First-principles data

compound	symmetry	system	method	result
TiSiC2	R3m, rhombohedral	-	GGA-PBEsol	lowest zone-center optical phonon frequency (negative if imaginary) 164.7 cm⁻¹
Ga2AlAs3	Imm2, orthorhombic	-	PET-OMat-S (machine-learned potential)	lowest zone-center optical phonon frequency (negative if imaginary) 75.67 cm⁻¹
Sc4GaN5	R-3m, rhombohedral	-	MACE-MPA-0 (machine-learned potential)	lowest zone-center optical phonon frequency (negative if imaginary) 91.48 cm⁻¹
Mg4SSe2Te	Pm, monoclinic	-	PET-OMat-S+D3(BJ) (machine-learned potential)	lowest zone-center optical phonon frequency (negative if imaginary) 44.84 cm⁻¹
In3AlO6	R3	-	MACE-MPA-0+D3(BJ) (machine-learned potential)	lowest zone-center optical phonon frequency (negative if imaginary) 130.6 cm⁻¹
In3Ga2Sb4As	Imm2, orthorhombic	-	PET-OMat-S (machine-learned potential)	lowest zone-center optical phonon frequency (negative if imaginary) 33.39 cm⁻¹
t-Te	-	ε_biax = -0.75% in the (0001) plane	PBE+D3(BJ)	lowest zone-center optical phonon frequency (negative if imaginary) 81.58 cm⁻¹
BC2N	P222_1, orthorhombic	ε_biax = -1.6% in the (010) plane	GGA-PBE	lowest zone-center optical phonon frequency (negative if imaginary) 694.6 cm⁻¹; mean clamped-ion dielectric constant 5.606